Formula & Space group & Functional & net spin moment [μB per atom] \\
\hline
NaSrBO3 & P21/c & r2SCAN & 0.00 \\
La2Zr4Ti2N9 & C2/m, No. 12 & r2SCAN & 0.00 \\